Formula & Symmetry & Case & Functional & Remark & A$_{iso}$(²⁹Si) [MHz] & ²⁹Si anisotropic hyperfine parameter b (with A∥ = a + 2b) [MHz] \\
\hline
3C-SiC & F-43m, no. 216 & Zn$_\text{Si}$, 3C polytype, charge 0, spin 1, about C3v symmetry, nucleus: Si with 4 C at 1.84 to 1.90 Å, 3.74 Å from the atom with the most spin, mean of 3 alike & r2SCAN on HSE06 geometries & the isotropic part lacks core polarization & -1.35 & -0.70 \\
Si & - & Cu$_\text{i}$, charge 0, spin 1/2, about Td symmetry, nucleus: Si with 4 Si at 2.36 Å, 7.09 Å from the atom with the most spin, mean of 4 alike & PBEsol on HSE06 geometries & probably depends on the cell's size; rough, as it's sensitive to the k-mesh; the isotropic part lacks core polarization & -6.19 & -0.06 \\